We ran ωB97X-D3(BJ) on gaseous Sn(NH2)⁻ (triplet, anion of: amidotin) and found that its Hirshfeld charge on Sn is -0.63 e, its Hirshfeld group charge q(NH2) of the amido ligand is -0.37 e, its spin population (Hirshfeld) of the tin atom is 1.87 and its net spin population on the amido moiety in the Hirshfeld scheme is 0.13.
We ran optB88-vdW//rev-vdW-DF2 on the reaction cyclo[CH2CH2CH2CH2CH]* → cyclo[CH2CH2CH2CHCH]* + H* on Si-terminated PtSi(011) (axes b < a < c) (remark: the same calculation in rev-vdW-DF2 missed its lab check) and found that its reaction barrier measured from the adsorbed reactant is 1.23 eV.
When gaseous BF2(OH) (name: difluoro(hydroxy)borane) is calculated with ωB97M-V without VV10//ωB97X-D3(BJ), the molecular dipole moment is 1.95 D.
We ran r2SCAN + T-matrix and Boltzmann transport on Sb_Al in wurtzite AlN (P63mc) (neutral defects, 1 × 10²⁰ cm⁻³, directionally averaged) (remark: this method missed its lab check) and found that its LTC at room temperature with a 20 nm boundary MFP is 27.0 W/(m K), its LTC at room temperature with a 100 nm boundary MFP is 51.8 W/(m K) and its LTC at room temperature with a 1000 nm boundary MFP is 72.7 W/(m K).
When Al(CH3)F2* → Al(CH3)F* + F* on Mo(111) is calculated with rev-vdW-DF2, the Al-F bond length in the transition state (breaking bond) is 3.73 Å, the magnitude of the TS imaginary frequency with the slab atoms held fixed is 82 cm-1, the Bader charge on the adsorbate in the transition state (net) is -0.66 e and the ZPE correction to E_a,fwd is -0.03 eV.
We ran r2SCAN on the Σ49 (9-14)[11-2] symmetric tilt grain boundary in fcc Cu and found that its d_min(Cu-Cu) is 2.24 Å.
When the band of the O-H stretch of OH bonded to Si (one mode per cell) at the reacting site after the step O-H* + O-SiMe2(NMe2)* → (O)2SiMe2* + HNMe2 (earlier: SiMe2(NMe2)2 binds at O-H and loses NMe2 as HNMe2) on amorphous SiO2 surface carrying 4.1 × 10¹⁴ OH/cm² (in-plane cell area of 1.5 nm²) is calculated with PBEsol (remark: one small patch, and a learned potential made the glass; the product may have lower forms), the average length of the stretching bonds is 0.972 Å.
We ran ωB97M-V//ωB97X-D3(BJ) on I atom elimination from CFI upon gas-phase electron capture to leave the CF⁻ anion (remark: not checked against measurements) and found that its reaction threshold energy from thermochemistry at 0 K is 1.40 eV.
When an O atom (bonded to 4 In at 2.11 to 2.37 Å) (the lower in coupling of 2 such) in amorphous In2O3 (a-In2O3) (melt-quench model no. 1, without defects) is calculated with LAK on r2SCAN geometries (remark: such values missed their lab check; a learned potential made the glass), the ¹⁷O NMR quadrupolar coupling parameter C_Q is -2.82 MHz.
We ran r2SCAN on an O atom (bonded to 3 Ga; 3.26 Å from the defect) at interstitial H (charge +1; as a hydroxyl; nearest metals Zn at 2.5 Å, Zn at 2.5 Å, Zn at 2.7 Å, Zn at 2.9 Å and Zn at 3.2 Å) in amorphous Ga-Zn oxide (Ga:Zn = 1:2) (remark: not checked against measurements; a learned potential made the glass; includes a lasting rearrangement of the glass; without the cell's charged background, about 0.2 eV higher per unit of positive charge; with the core hole its sign may differ) and found that its initial-state O 1s core-level binding energy shift relative to the O average in the defect-free film is -0.04 eV and its defect-induced initial-state shift in the O 1s binding energy of the same atom is -0.13 eV.
When a Zn atom (bonded to 4 O; 2.11 Å from the defect) at an O vacancy holding one H (charge +1; as H on metal; the missing O was bonded to 1 Ga and 2 Zn; nearest metals Ga at 1.9 Å, Zn at 2.1 Å, Zn at 2.2 Å, Zn at 3.0 Å and Ga at 3.0 Å) in low-density amorphous structure of InGaZnO4 at 5.24 grams per cubic centimetre is calculated with r2SCAN (remark: not checked against measurements; a learned potential made the glass; includes a lasting rearrangement of the glass; without the cell's charged background, about 0.2 eV higher per unit of positive charge; with the core hole its sign may differ), the initial-state Zn 1s core-level binding energy shift relative to the Zn average in the defect-free film is 0.04 eV and the defect-induced initial-state shift in the Zn 1s binding energy of the same atom is 0.13 eV.
When t-ZrO2:Cr (P42/nmc) with 18.8% Cr on the cation sublattice and 4.69% charge-compensating V_O on the O sublattice (fully relaxed, single Zr26Cr6O61 SQS) is calculated with r2SCAN+rVV10 (remark: this method missed its lab check; the tetragonal cell is distorted, and is tetragonal only on average), the mean strain-clamped static permittivity, electronic plus ionic is 27.4, the smallest principal value of ε_r^S (static) is 23.2, the ε_2^S (static, ε_1^S ≤ ε_2^S ≤ ε_3^S, principal values) is 27.3 and the largest principal static relative permittivity ε^S is 31.7.
When a short-circuited Pt(001)/BaTiO3(001)/Pt(001) capacitor with a tetragonal P4mm film (21 cation planes thick, ending in TiO2, fcc Pt strained to fit the film, abrupt single-domain model) is calculated with PBEsol on r2SCAN+rVV10 geometries (remark: not checked against measurements; carriers spilled into the film in r2SCAN+rVV10, so barriers and fields reflect a pinned band edge, not the interface), the internal electric field along the film normal (positive along the polarization) is -1.3 MV/cm.
We ran PBEsol ΔSCF on r2SCAN geometries on Na_Cu in cuprite (Cu2O) (charge 0, atom: Cu with 2 O at 1.83 to 1.84 Å, 3.1 Å from the defect) (remark: such values missed their lab check, which had only other elements) and found that its Cu 2p core-level binding energy shift from the defect-free crystal is 0.15 eV.
We ran scalar-relativistic r2SCAN on a single gas-phase pair of neutral Rb and La atoms (lowest-energy state found, classical scattering from the repulsive branch, Rb incident on La at rest, as a function of laboratory energy) (remark: not checked against measurements) and found that its elastic stopping cross section at 162 eV is 449 eV Å², its elastic stopping cross section at 485 eV is 812 eV Å², its elastic stopping cross section at 1615 eV is 1430 eV Å² and its elastic stopping cross section at 4846 eV is 2280 eV Å².
We ran optB88-vdW//rev-vdW-DF2 on the reaction Ni(tmeda)Cl* → Ni(tmeda)* + Cl* on Ni/Si-terminated NiSi(111) (tmeda: tetramethylethylenediamine) (remark: the same calculation in rev-vdW-DF2 missed its lab check; no saddle, as the path falls straight to the products; the top lies below the separated reactants or products) and found that its maximum energy along the proposed reaction path, relative to the adsorbed reactant is -0.01 eV.